DFT results

## amorphous SnGaOx (Sn:Ga = 64:36)
r2SCAN+rVV10 results
remark: a learned potential made the glass
mean Born charge (Ga): 3.08 e
mean Born charge (O): -2.05 e
mean Born charge (Sn): 4.10 e

## amorphous Al47Si29P15Li9 oxide
r2SCAN+rVV10 results
remark: a learned potential made the glass
mean Born charge (Al): 2.76 e
mean Born charge (Li): 1.11 e
mean Born charge (O): -1.66 e
mean Born charge (P): 3.41 e
mean Born charge (Si): 3.14 e

## amorphous W-doped In₂O₃ (9 cation % W)
r2SCAN+rVV10 results
remark: a learned potential made the glass
mean Born charge (In): 3.34 e
mean Born charge (O): -2.19 e
mean Born charge (W): 5.94 e

## amorphous Ge–Sb–Te–S (19 at.% Ge, 36 at.% Sb, 28 at.% Te and 17 at.% S)
r2SCAN+rVV10 results
remark: a learned potential made the glass
mean Born charge (Ge): 2.16 e
mean Born charge (S): -2.54 e
mean Born charge (Sb): 1.75 e
mean Born charge (Te): -1.90 e

## amorphous Ge–Si–Sb–Te (21 at.% Ge, 6 at.% Si, 28 at.% Sb and 45 at.% Te)
r2SCAN+rVV10 results
remark: a learned potential made the glass
mean Born charge (Ge): 1.58 e
mean Born charge (Sb): 1.64 e
mean Born charge (Si): 1.55 e
mean Born charge (Te): -1.95 e

## amorphous SiAlGeBOx (Si:Al:Ge:B = 40:25:22:13)
r2SCAN+rVV10 results
remark: a learned potential made the glass; the cells have voids
mean Born charge (Al): 2.70 e
mean Born charge (B): 2.19 e
mean Born charge (Ge): 3.22 e
mean Born charge (O): -1.63 e
mean Born charge (Si): 3.20 e

## amorphous AlZrTiOx (Al:Zr:Ti = 61:25:14)
r2SCAN+rVV10 results
remark: a learned potential made the glass
mean Born charge (Al): 2.96 e
mean Born charge (O): -2.16 e
mean Born charge (Ti): 4.41 e
mean Born charge (Zr): 4.86 e

## amorphous Ge–Se (42 at.% Ge and 58 at.% Se)
r2SCAN+rVV10 results
remark: a learned potential made the glass
mean Born charge (Ge): 2.26 e
mean Born charge (Se): -1.64 e

## amorphous Si49Al17B17Ca17 oxide
r2SCAN+rVV10 results
remark: a learned potential made the glass
mean Born charge (Al): 2.69 e
mean Born charge (B): 2.23 e
mean Born charge (Ca): 2.35 e
mean Born charge (O): -1.67 e
mean Born charge (Si): 3.16 e

## amorphous silicon yttrium oxide (Y/(Si+Y) = 0.18)
r2SCAN+rVV10 results
remark: a learned potential made the glass
mean Born charge (O): -1.73 e
mean Born charge (Si): 3.27 e
mean Born charge (Y): 3.50 e

## amorphous BLiSiOx (B:Li:Si = 60:25:15)
r2SCAN+rVV10 results
remark: a learned potential made the glass
mean Born charge (B): 2.21 e
mean Born charge (Li): 1.07 e
mean Born charge (O): -1.57 e
mean Born charge (Si): 3.21 e

## amorphous PbTeOx (Pb:Te = 40:60)
r2SCAN+rVV10 results
remark: a learned potential made the glass
mean Born charge (O): -2.23 e
mean Born charge (Pb): 3.21 e
mean Born charge (Te): 3.80 e